First-principles data

## BeTe (P63mc)
r²SCAN+rVV10 results
shear elastic modulus: 43 GPa
E-modulus: 104 GPa

## Re2CrCaNa2B6P12 (Cm)
DFT-HSE06 results
net magnetic moment μ: 0.00 Bohr magnetons per atom